Formula, Symmetry, Functional, Result
Sr2CuHfSe5, Cmc21, r2SCAN+rVV10, calculated band gap 0.00 eV
CDO-type zeolite SiO2, Cmcm, r2SCAN shifted to the HSE06 gap, energy at which direct absorption first reaches 1 per micrometre 9.01 eV; calculated offset of the absorption onset above the band gap 1.69 eV; energy at which direct absorption first reaches 10 per micrometre 9.46 eV; direct optical absorption coefficient α at λ = 589 nm 0.00 per μm; ideal solar cell efficiency for a 0.5 μm thick absorber with direct absorption only 0.0 %